Q: What does SCAN+rVV10 give for a neutral Ru-on-Fe antisite in Mg2RuFeO6 (R3) (40-atom cell)?
A: The largest on-site spin moment is 4.114 Bohr magnetons.

Q: What does DFT (r2SCAN) give for Na2CoF2Cl2 (C2/m, No. 12)?
A: The largest on-site spin moment is 2.671 Bohr magnetons.

Task: estimate the DFT (r2SCAN) result for Sc2CoGa (Fm-3m, No. 225) (remark: not the ground state; doubtful).
Answer: largest on-site spin moment 1.604 Bohr magnetons

Q: What does hybrid DFT (HSE06) give for an elpasolite K2NaCrF6(110) slab (11.7 Å thick layer)?
A: The largest on-site spin moment is 2.573 Bohr magnetons.